Computed values

r2SCAN+rVV10 predicts that In2BrCl2 (P4/mmm) has a ħω_p,a of 3.00 eV, a plasma energy along the b direction of 3.00 eV, an intraband plasma frequency for c-axis polarisation of 3.30 eV and a largest plasma energy ħω_p along any direction of 3.30 eV.
r2SCAN gives CaNd2Te8Se2 (P-4m2) a ħω_p,a of 8.62 eV, a plasma energy along the b direction of 8.62 eV, an intraband plasma frequency for c-axis polarisation of 0.24 eV and a mean in-plane plasma energy ħω_p from r²SCAN of 8.62 eV.
r2SCAN+rVV10 predicts that Ag3CdIn4 (I4/mmm) has a ħω_p,a of 9.19 eV, a plasma energy along the b direction of 9.19 eV, an intraband plasma frequency for c-axis polarisation of 8.55 eV and a largest plasma energy ħω_p along any direction of 9.19 eV.